First-principles data

[r2SCAN meta-GGA] melt-quenched amorphous InGaZnO₄ (quench rate 270 K/ps), O atom (bonded to 1 In, 1 Ga and 1 Zn; 2.74 Å from the defect) at an O vacancy holding one H (charge -1; as H on metal; the missing O was bonded to 2 In and 1 Ga; nearest metals In at 1.8 Å, Ga at 2.1 Å, In at 2.4 Å, In at 3.5 Å and Ga at 3.5 Å) (remark: not checked against measurements; a learned potential made the glass; it may ionize in a larger cell; metals trap two of the electrons, and in HSE06 such forms are almost never as stable as charge +1; without the cell's charged background, about 0.2 eV higher per unit of positive charge; with the core hole its sign may differ): initial-state contribution to the O 1s binding energy shift from the average over O atoms in the defect-free film = -0.40 eV, initial-state O 1s core-level shift (CLS) from the same atom's binding energy in the pristine structure = -0.14 eV
[PBEsol ΔSCF on r2SCAN+rVV10 geometries] amorphous SiO₂ with 4.1 OH groups/nm², N atom (in C10H31N5Ta; bonded to H, 2 C and Ta) of reacted Ta(NMe2)5 (turned into C10H31N5Ta (with H from the slab, on O)), adsorbate coverage of 0.69 per nm² (remark: its lab check passed, but had no case like this; one small patch, and a learned potential made the glass; the surface is metastable, as it has a lower form; other products may be lower): N 1s BE (vs. E_vac of the adsorbate-free surface, one-point calibration to experiment) = 404.94 eV